We ran DD-PBE0 on HSE06 geometries on C on O's site next to Zr on Hf's site in monoclinic HfO2 (P21/c) (charge -1, spin 1/2, on the O site with 4 Hf at a mean 2.20 Å, about C1 symmetry, nucleus: Zr with 6 O at 2.06 to 2.30 Å and 1 C at 2.18 Å, part of the defect, 2.18 Å from the atom with the most spin) (remark: this charge is never the stable one; the isotropic part is numerically unsure by about 3 MHz; the isotropic part lacks core polarization) and found that its isotropic hyperfine parameter a for zirconium-91 is -42.5 MHz.